We ran r²SCAN on vacant O site near the boundary between non-crystalline La2O3 and non-crystalline HfO2 (at a depth of 2.3 Å in amorphous La2O3 from interface 1, 4-fold coordinated by La) (remark: one site in one model; the glass itself may hold the carrier; a lower electronic state wasn't relaxed; includes a wider rearrangement of the stack; a lower structure may be missing; the same calculation in HSE06 missed its lab check) and found that its transition level above valence band of amorphous La2O3 (+2/0) is 3.08 eV.

We ran r²SCAN on vacant O site near the boundary between non-crystalline La2O3 and non-crystalline SiO2 (within non-crystalline La2O3, 0.5 Å from interface no. 1) (remark: one site in one model; the defect moves or rebonds away from this site; a lower state of another sort isn't counted; a lower structure may be missing; the same calculation in HSE06 missed its lab check) and found that its transition level above valence band of amorphous La2O3 (+2/+1) is 0.75 eV.